Calculated properties

formula  case  theory  remark  result
amorphous InGaZnO4 of low density (5.24 g/cm³)  O atom (bonded to 1 Ga and 2 Zn; 3.34 Å from the defect) at an O vacancy holding two H (charge +2; as one H on metal and a hydroxyl; the missing O was bonded to 2 Ga and 2 Zn; nearest metals Ga at 1.8 Å, Ga at 1.9 Å, Zn at 2.6 Å, Zn at 3.4 Å and Zn at 3.6 Å)  HSE06 on r2SCAN geometries  such values missed their lab check; a learned potential made the glass; includes a lasting rearrangement of the glass  ¹⁷O NMR quadrupolar coupling parameter C_Q -3.46 MHz
amorphous In-Ga oxide (In:Ga = 2:1)  O atom (bonded to 2 In and 1 Ga; 3.73 Å from the defect) at interstitial H (charge -1; as a hydroxyl; nearest metals Ga at 2.4 Å, In at 2.4 Å, Ga at 2.4 Å, In at 2.7 Å and Ga at 2.7 Å)  r²SCAN  such values missed their lab check; a learned potential made the glass; the structure isn't a minimum in HSE06; metals trap two of the electrons, and in HSE06 such forms are almost never as stable as charge +1  ¹⁷O NMR quadrupolar coupling parameter C_Q 5.75 MHz; quadrupolar asymmetry 0.58
In-Ga-Zn oxide (amorphous, 4:1:1 metal atomic ratio)  O atom (bonded to 4 In; 3.97 Å from the defect) at interstitial H (charge -1; as H on metal; nearest metals In at 1.9 Å, In at 2.0 Å, Ga at 2.8 Å, In at 3.0 Å and In at 3.1 Å)  r²SCAN  such values missed their lab check; a learned potential made the glass; usually not the lowest form at this charge  ¹⁷O NMR quadrupolar coupling parameter C_Q -1.72 MHz; quadrupolar asymmetry 0.39
In-Ga-Zn oxide (amorphous, 5:1:3 metal atomic ratio)  O atom (bonded to 3 In and 1 Zn; 2.80 Å from the defect) at an O vacancy (charge 0; the missing O was bonded to 3 In and 1 Zn; nearest metals In at 1.7 Å, In at 1.9 Å, Zn at 2.2 Å, In at 2.7 Å and In at 3.5 Å)  r²SCAN  such values missed their lab check; a learned potential made the glass; the sign means little, as η is near 1  ¹⁷O NMR quadrupolar coupling parameter C_Q 1.44 MHz; quadrupolar asymmetry 0.96
amorphous In-Zn-O with In:Zn = 1:2  O atom (bonded to 4 Zn; 2.91 Å from the defect) at interstitial H (charge +1; as a hydroxyl; nearest metals Zn at 2.5 Å, Zn at 2.6 Å, In at 2.6 Å, In at 2.6 Å and Zn at 2.8 Å)  HSE06 on r2SCAN geometries  such values missed their lab check; a learned potential made the glass  ¹⁷O NMR quadrupolar coupling parameter C_Q -1.10 MHz
amorphous In-Zn oxide (In:Zn = 5:1)  O atom (bonded to 3 In; 3.49 Å from the defect) at interstitial H (charge +1; as a hydroxyl; nearest metals In at 2.4 Å, Zn at 2.5 Å, In at 2.6 Å, Zn at 2.9 Å and In at 3.2 Å)  r²SCAN  such values missed their lab check; a learned potential made the glass  ¹⁷O NMR quadrupolar coupling parameter C_Q 4.48 MHz; quadrupolar asymmetry 0.08
amorphous In-Zn-O with In:Zn = 1:1  O atom (bonded to 3 In and 1 Zn at 2.03 to 2.38 Å), quenched structure 3, no defects  r²SCAN  such values missed their lab check; a learned potential made the glass  ¹⁷O NMR quadrupolar coupling parameter C_Q 2.22 MHz; quadrupolar asymmetry 0.82
In-Ga-Zn oxide (amorphous, 1:3:2 metal atomic ratio)  O atom (bonded to 1 In and 2 Ga; 3.11 Å from the defect) at an O vacancy (charge 0; the missing O was bonded to 2 Ga and 1 Zn; nearest metals Ga at 1.6 Å, Ga at 1.7 Å, Zn at 1.8 Å, Ga at 3.7 Å and Zn at 3.9 Å)  r²SCAN  such values missed their lab check; a learned potential made the glass  ¹⁷O NMR quadrupolar coupling parameter C_Q 4.66 MHz; quadrupolar asymmetry 0.89